- (110)-oriented ordered MgZr0.5Ti0.5 surface (P4mm, No. 99), t_film = 8.4 Å: EAM (force field) surface energy 1.02 J/m2
- Fe3Ga2 (R-3m), (11-20) surface, 4.0 Å film: r²SCAN (remark: doubtful: it includes the strain energy of another functional's geometry) surface energy 1.54 J/m2
- (100)-oriented K4OBr2 surface (I4/mmm, No. 139), t_film = 12.8 Å: r²SCAN surface energy 0.21 J/m2
- TaAuAl (P4/nmm), (100) surface, 8.5 Å film: PET-OMat-S (machine-learned potential) surface energy 1.75 J/m2
- (101)-oriented YNi2Cu4 surface (I4/mmm, No. 139), t_film = 7.6 Å: GGA-PBEsol surface energy 1.95 J/m2
- (11-20)-oriented Mn4AlSnC2 surface (P-6m2, No. 187), t_film = 7.3 Å: HSE (remark: not the ground state; doubtful: it includes the strain energy of another functional's geometry) surface energy 1.25 J/m2
- (001)-oriented V3W3Mo surface (P-1, No. 2), t_film = 12.1 Å: GGA-PBEsol surface energy 3.85 J/m2
- (110)-oriented KCuH2 surface (C2/m, No. 12), t_film = 12.5 Å: MACE-MPA-0 (machine-learned potential) (remark: doubtful) surface energy 0.44 J/m2